Simulation summary

w-GaN:La with La at 16.7% of cation sites, (0001) film at 0% biaxial strain, one quasi-random Ga40La8N48 cell
functional: DFT (LDA)
remark: not checked against measurements
a-axis lattice constant: 3.285 Å
lattice constant c: 5.282 Å

anatase TiO2 with 4 Si for Ti in 8 formula units, one quasi-random cell, stress-free, space group P2221
functional: r2SCAN+rVV10
remark: not checked against measurements
effective coordination number (ECoN) of Ti: 5.9
maximum titanium offset with respect to its site in the ideal structure: 0.12 Å
maximum oxygen offset with respect to its site in the ideal structure: 0.21 Å

amorphous HfO2 with 6.7×10¹⁴ OH/cm², H2O adsorbed on a full inhibitor layer of chlorotrimethylsilane (bound by SiMe3Cl + H* → SiC3H9* + HCl; 2.5 per nm²), 1.19 nm² cell
functional: r2SCAN+rVV10
remark: one patch of a glass that a learned potential made
d_min(O_molecule–Hf_surface): 2.38 Å
d_min(H_molecule–O_surface): 1.83 Å
Bader charge of the adsorbate: -0.01 e

amorphous InGaZnO4 of low density (5.53 g/cm³), O atom (bonded to 1 In, 1 Ga and 1 Zn; 3.40 Å from the defect) at an O vacancy holding one H (charge -1; as H on metal; the missing O was bonded to 2 In, 1 Ga and 1 Zn; nearest metals Zn at 1.6 Å, In at 2.0 Å, In at 2.7 Å, Ga at 3.3 Å and Zn at 3.4 Å)
functional: DFT (r2SCAN)
remark: such values missed their lab check; a learned potential made the glass; metals trap two of the electrons, and in HSE06 such forms are almost never as stable as charge +1; includes a lasting rearrangement of the glass
oxygen-17 quadrupolar coupling C_Q: -2.91 MHz
asymmetry ηQ of the quadrupole coupling tensor: 0.48

Al7BN8 (Cm, No. 8), W on the Al site, an ordered alloy, on the 4b site with 4 N neighbours at a mean 1.90 Å
functional: DFT (r2SCAN)
dNN(W–N) at q = +3: 1.81 Å
off-center displacement of W (charge state +3): 0.13 Å
dNN(W–N) at q = +2: 1.82 Å
off-center displacement of W (charge state +2): 0.16 Å
dNN(W–N) at q = +1: 1.94 Å
off-center displacement of W (charge state +1): 0.19 Å

beta-Si3N4 (P63/m), Al on Si's site next to C on Si's site, charge 0, spin 1/2, about C1 symmetry, nucleus: Si with 4 N at 1.71 to 1.75 Å, 3.32 Å from the atom with the most spin
functional: hybrid DFT (HSE06)
remark: the isotropic part lacks core polarization
²⁹Si principal hyperfine coupling constant (smallest in magnitude): 4.70 MHz
²⁹Si principal hyperfine coupling constant (intermediate in magnitude): 6.50 MHz
largest-magnitude principal component of A(²⁹Si): 6.71 MHz

gaseous GaH(OH)2, name: hydridodihydroxogallium
functional: ωB97M-V without VV10//ωB97X-D3(BJ)
μ_tot: 1.83 D

hydroxylated monoclinic ZrO2(-111), with 4.5 bridging OH per nm², surface Zr atom (bonded to 6 O, and to Cl of the adsorbate; 1.5 Å below the adsorbate-free surface's top heavy atom; one of 2 alike) beside the adsorbed product of the step O-H* + HfCl4 → O-HfCl3* + HCl, coverage 0.75 per nm²
functional: PBEsol ΔSCF on r2SCAN+rVV10 geometries
remark: its lab check passed, but had no case like this; the product may have lower forms; less sure for a transition metal in a compound
EB(Zr 3d5/2) − EB(substrate Zr 3d5/2): -0.14 eV

the gas-phase reaction Te(NEt2)2 + H2O → Te(NEt2)(OH) + HNEt2
functional: transition-state theory on PBE0-D3(BJ)
remark: not checked against measurements; the barrier from the reactants' complex may be much higher
log10(k_obs/s⁻¹) under pseudo-first-order conditions, 100 Pa co-reactant, 200 °C: -0.8
log10(k_obs/s⁻¹) under pseudo-first-order conditions, 100 Pa co-reactant, 300 °C: -0.3
log10(k_obs/s⁻¹) under pseudo-first-order conditions, 100 Pa co-reactant, 400 °C: 0.1

a shorted capacitor of polar (Pca21) Hf0.5Zr0.5O2 (111) between Rh(111) electrodes, 6 cation planes thick, ordered alloy, fcc Rh strained to fit the film, abrupt single-domain model, polarization counted from cubic fluorite, polarized from bottom to top, with one O vacancy just above cation plane 5 from the bottom (by its place in the cubic fluorite), on a site that is fourfold in the bulk, one per 45 Å², neutral cell, planes counted from the interface that the polarization points away from
functional: r2SCAN+rVV10
remark: not checked against measurements
layer-resolved out-of-plane cation–anion polar shift (cation layer 1): 0.10 Å
layer-resolved out-of-plane cation–anion polar shift (cation layer 2): 0.14 Å
layer-resolved out-of-plane cation–anion polar shift (cation layer 3): 0.14 Å
layer-resolved out-of-plane cation–anion polar shift (cation layer 4): 0.15 Å
layer-resolved out-of-plane cation–anion polar shift (cation layer 5): 0.14 Å
layer-resolved out-of-plane cation–anion polar shift (cation layer 6): 0.48 Å

gaseous TiH3Cl, name: chlorotrihydridotitanium
functional: ωB97M-V//ωB97X-D3(BJ)
positive-ion energy change on relaxing from the neutral's geometry (ion undergoes rearrangement): -3.91 eV
energy change of the anion on relaxation from the neutral geometry: -0.35 eV

boron nitride (BN) (F-43m, No. 216), substitutional Bi on the N site at the (111) intrinsic stacking fault, charge 0
functional: HSE06 on r2SCAN geometries
remark: not checked against measurements
ΔE_seg (site adjacent to the fault plane, nearest position, negative = segregation favored): -0.499 eV

electron-induced heterolytic cleavage MnH2 → MnH⁺ + H⁻ in the gas phase
functional: r2SCAN-D4//ωB97X-D3(BJ)
remark: not checked against measurements
thermodynamic threshold energy at 0 K: 9.32 eV

the Σ99 (771)[1-10] symmetric tilt grain boundary in fcc Ag
functional: DFT (r2SCAN)
remark: a lower structure may exist; may depend on the cell's size
radius of the largest sphere that contains no nucleus: 2.27 Å

zirconium disilicide (ZrSi2) (Cmcm, No. 63), H bound to the Zr vacancy
functional: RPBE on rescaled r2SCAN geometries
remark: not checked against measurements; it has a very soft mode at the vacancy, so its vibrations are rough
log10 of the vacancy-to-host-atom ratio at which half of the hydrogen is trapped at 100 °C: -7.2
log10 of the vacancy-to-host-atom ratio at which half of the hydrogen is trapped at 400 °C: -4.2
log10 of the vacancy-to-host-atom ratio at which half of the hydrogen is trapped at 800 °C: -2.8

the reaction Ir(cyclo[C(CH2)CHCHCHCH])* → Ir* + cyclo[C(CH2)CHCHCHCH]* on Ir(211)
functional: r2SCAN+rVV10//rev-vdW-DF2
remark: this method puts whole depositions too far uphill
reaction energy with each species adsorbed separately: 0.45 eV

NH2/NH-terminated a-Si3N4 (4.3 and 4.3 nm⁻², respectively) versus OH-terminated a-SiO2 (4.1 nm⁻²), initial uptake of MoCl5 after the inhibitor trimethoxy(propyl)silane (100 Pa; a layer with a one-molecule gap in each cell wherever it stays), precursor at 10 Pa
functional: transition-state theory on rev-vdW-DF2//r2SCAN+rVV10 (no better than guessing on published processes)
remark: this method missed its lab check on sticking probabilities; first steps on ideal surfaces, not a film's selectivity; one patch of a glass that a learned potential made; the slab has a lower form; this approach missed its lab check on selectivity; uptake on Si3N4 may be too high; uptake on SiO2 may be too low
log10 of the uptake selectivity for Si3N4 over SiO2 (ratio of rates) at 250 °C: 2.0
log10 of the uptake selectivity for Si3N4 over SiO2 (ratio of rates) at 400 °C: 2.0

bare Mo(110) slab, Cl atom (bonded to 3 Mo of the surface; one of 4 alike) of reacted WCl5 (split into ClW (on Mo) and 4 × Cl (on Mo)), coverage 0.89 per nm²
functional: r2SCAN ΔSCF on r2SCAN+rVV10 geometries
remark: its lab check passed, but had no case like this; other products may be lower
BE(Cl 2p3/2) relative to the Fermi edge with single-line experimental calibration: 199.36 eV

Ge + Pb system (two neutral atoms in free space), lowest electronic state found, classical scattering by the repulsive part of the potential, by centre-of-mass energy
functional: scalar-relativistic r2SCAN
remark: not checked against measurements
transport cross section at 100 eV: 4.87 Å²
transport cross section at 300 eV: 3.20 Å²
transport cross section at 1000 eV: 1.84 Å²
transport cross section at 3000 eV: 1.01 Å²

otherwise H-covered Si(110), reaction Ge2H6(g) → GeH3* + GeH3* (dissociative adsorption) at two bonded surface atoms (bare Si and bare Si), 1.25 nm² cell
functional: RPBE//r2SCAN+rVV10
remark: not checked against measurements
adsorption energy before reaction (negative if bound): 0.13 eV
E_rxn at the most stable site found (product vs. separated reactants): -1.48 eV

amorphous In-Ga-Zn-O (In:Ga:Zn = 2:1:1), H atom (neighbours Ga at 1.53 Å (which has 3 O); nearest O at 2.14 and 2.80 Å) at an O vacancy holding one H (charge -1; as H on metal; the missing O was bonded to 1 Ga and 2 Zn; nearest metals Zn at 1.6 Å, Ga at 1.6 Å, Zn at 2.2 Å, Zn at 2.6 Å and In at 3.3 Å)
functional: LAK on r2SCAN geometries
remark: such values missed their lab check, which had only other elements; a learned potential made the glass; the structure isn't a minimum in HSE06; it may ionize in a larger cell; metals trap two of the electrons, and in HSE06 such forms are almost never as stable as charge +1
C_Q (e²qQ/h) of ²H: 0.083 MHz
asymmetry ηQ of the quadrupole coupling tensor: 0.11

gas-phase reaction Al(CH3CH(CH3)O)(CH3)2 + cyclo[NHSiH2NHSiH2] → Al(cyclo[NSiH2NHSiH2])(CH3)2 + CH3CH(CH3)OH, second reactant: a molecular model of a silazane ring of two Si; surface modeled: silicon nitride
functional: ωB97X-D3(BJ)
interatomic distance R(Al-N) of the newly created bond in the first product: 1.78 Å
Mayer bond index for the Al-N bond formed in the first product: 1.10
Hirshfeld charge q(Al) in the first product: 0.61 e
H-O bond length in the second product (bond formed by the reaction): 0.96 Å
MBO(H–O) for the new bond in the second product: 0.98

ordered Si0.5Ge0.5 (F-43m, No. 216), primary knock-on silicon atom, bonded to 4 Ge, 144-atom cell at 0 K, kicked along [-1 -0.72 0.65], 11° from pointing at a bonded neighbour, on a line that passes 0.5 Å from the Ge atom 2.4 Å ahead, one trajectory after a recoil of 20.6 eV
functional: r2SCAN molecular dynamics
primary knock-on atom (PKA) kinetic energy Ek at a simulation time of 413.69 fs: 0.75 eV
primary knock-on atom (PKA) kinetic energy Ek at a simulation time of 621.56 fs: 0.05 eV

oxidation of the Ge–H bond in the SiGe cluster model GeH2(SiH3)–H by H2O2 in aqueous solution, 3 further explicit waters, etchant at 1 mol/L, one-step oxidation
functional: ωB97M-V/C-PCM//B3LYP-D4
remark: this method missed its lab check; B3LYP-D4 and ωB97M-V disagree, so the saddle may be misplaced; probably too high, as this functional overestimates saddles with a long O-O bond; ωB97M-V's barriers for Ge and SiGe are far above those from measured etch rates
overall free-energy barrier ΔG‡ (25 °C, largest climb from the reactants or any earlier minimum): 175.1 kJ mol⁻¹
log10 of the Eyring rate constant per bond (s⁻¹) at 25 °C and 1 M etchant: -17.9